{"formula": "IGZO (InGaZnO₄)", "sg": "P2/m, #10", "case": "Mn_Ga center, Ga and Zn ordered in rows, charge +2, spin 1, about Cs symmetry, nucleus: In with 6 O at 2.15 to 2.34 Å, 3.61 Å from the atom with the most spin", "xc": "HSE06 hybrid DFT", "quadrupole coupling eQVzz/h of ¹¹⁵In [MHz]": 235, "field-gradient asymmetry η": 0.49, "net spin on the atom (in its Voronoi cell) [electrons]": 0.003, "net p spin on the atom (in its PAW sphere) [electrons]": 0.002, "net d spin on the atom (in its PAW sphere) [electrons]": 0.001}
{"formula": "methylated a-SiO₂ slab modeling SiOCH, bearing 2.8 Si-CH₃ groups and 1.4 OH groups per nm²", "case": "Si2Cl6 adsorbed on a full inhibitor layer of (dimethylamino)trimethylsilane (bound by SiMe3(NMe2) + H* → SiC3H9* + C2H7N; 0.7 per nm²), surface cell area 1.45 nm², p = 10 Pa", "xc": "transition-state theory on r2SCAN+rVV10", "remark": "not checked against measurements; one patch of a glass that a learned potential made; the slab may have a lower form; with estimated vibrations", "log10 of the equilibrium fractional coverage by the intact molecule, ignoring reactions (400 °C)": -10.1}
{"formula": "interstitial S at the (10 -6 -4 1)/(8 -6 -2 -9) asymmetric grain boundary (70°) of hcp Ru", "case": "site ranked 40 of 76 by stability with a machine-learned interatomic potential (1 = most stable), 0.99 solute atoms/nm²", "xc": "r2SCAN + Landauer transport", "remark": "this method missed its lab check on pure metals' clean boundaries", "specific resistance added to the clean boundary's [fΩ m²]": 0.093, "specific resistance [fΩ m²]": 0.852, "mean electron reflection probability (incident from the (10 -6 -4 1) grain) [%]": 54.6, "mean electron reflection probability (incident from the (8 -6 -2 -9) grain) [%]": 60.1, "Landauer conductance per area [×10¹⁵ S/m²]": 0.6730}
{"formula": "monoclinic hafnium oxide", "case": "Cu_Hf center, spin state with total moment 1 μB for defect charge -2 and 0 μB for defect charge -3", "xc": "HSE06 hybrid DFT", "mass-weighted displacement ΔQ between the charge states (-2/-3) [amu^½ Å]": 2.38, "largest displacement of an atom between the charge states (-2/-3) [Å]": 0.26}